{"compound": "nickel(II) tungstate (NiWO4)", "space_group": "P2/c", "system": "biaxially strained by +1% in the (001) plane", "method": "SevenNet-0 (machine-learned potential)", "remark": "not the ground state", "lowest optical-branch frequency at the BZ center (negative for an imaginary mode) [cm⁻¹]": 91.63}
{"compound": "ScPdCuGe2", "space_group": "I-4m2", "method": "PBEsol", "lowest optical-branch frequency at the BZ center (negative for an imaginary mode) [cm⁻¹]": 92.41}